{"compound": "NiGaTe2", "space_group": "I-42d, #122", "method": "r²SCAN+rVV10", "elastic constant (C11) [GPa]": 71.9, "elastic constant (C12) [GPa]": 51.0, "elastic constant (C13) [GPa]": 48.6, "elastic constant (C33) [GPa]": 79.8, "elastic constant (C44) [GPa]": 20.3, "elastic constant (C66) [GPa]": 29.8}
{"compound": "Cs2Ti2S9", "space_group": "R3, #146", "method": "r²SCAN+SOC", "valence spin splitting [meV]": 3, "conduction spin splitting [meV]": 0.00}
{"compound": "Rb2AgYF6", "space_group": "P21/c", "method": "r²SCAN", "hole mass (normal to the ab plane) [m_e]": 3.3, "hole mass (along b) [m_e]": 9.8, "hole mass (along a) [m_e]": 9.9}
{"compound": "CaAu2Ga4", "space_group": "Pnma, #62", "method": "r²SCAN", "plasma frequency [eV]": 4.19, "rms Fermi velocity [×10⁵ m/s]": 6.24, "resistivity times mean free path [×10⁻¹⁶ Ω m²]": 18.7, "lowest plasma frequency [eV]": 2.89, "highest plasma frequency [eV]": 5.50, "resistivity times mean free path along best axis [×10⁻¹⁶ Ω m²]": 11.3}
{"compound": "Ni2FeSbO6", "space_group": "R3, #146", "method": "r²SCAN+U", "mean Bader basin volume (Ni) [Å³]": 8.8, "mean Bader basin volume (Fe) [Å³]": 7.8, "mean Bader basin volume (Sb) [Å³]": 9.0, "mean Bader basin volume (O) [Å³]": 11.7}
{"compound": "FeCoB", "space_group": "Pmma", "method": "HSE06", "theoretical band gap [eV]": 0.00}
{"compound": "Sr4Zr3TiO12", "space_group": "P-1, #2", "method": "r²SCAN", "elastic constant (C45) [GPa]": 0.1, "elastic constant (C46) [GPa]": 1.0, "elastic constant (C56) [GPa]": 1.6}
{"compound": "NaLa2GaS5", "space_group": "Cmc21", "method": "r²SCAN shifted to the HSE06 gap", "refractive index at 589 nm (along a)": 2.67, "refractive index at 589 nm (along b)": 2.60, "refractive index at 589 nm (along c)": 2.66}
{"compound": "Ag4Br2Cl2F", "space_group": "C2/m", "method": "HSE06", "theoretical gap of one spin [eV]": 3.05}
{"compound": "YPt2In7", "space_group": "I4/mmm, #139", "method": "r²SCAN", "plasma frequency [eV]": 5.17, "rms Fermi velocity [×10⁵ m/s]": 8.72, "resistivity times mean free path [×10⁻¹⁶ Ω m²]": 17.4, "lowest plasma frequency [eV]": 4.16, "highest plasma frequency [eV]": 5.61, "resistivity times mean free path along best axis [×10⁻¹⁶ Ω m²]": 15.2}
{"compound": "scheelite lithium lutetium fluoride", "observed": "band gap 11.0 eV (scheelite), band gap 10.4 eV (scheelite, single crystal)", "method": "HSE06", "theoretical least direct gap [eV]": 10.13, "theoretical band gap with spin-orbit coupling [eV]": 10.02, "theoretical least direct gap with spin-orbit coupling [eV]": 10.05}
{"compound": "Mg4ZrNb3N8", "space_group": "R-3m", "method": "r²SCAN", "interband ε2 (0.5 eV)": 20, "interband ε2 (0.75 eV)": 3.9, "interband ε2 (1 eV)": 1.3, "interband ε2 (1.25 eV)": 0.48, "interband ε2 (1.5 eV)": 0.25, "interband ε2 (2 eV)": 0.21}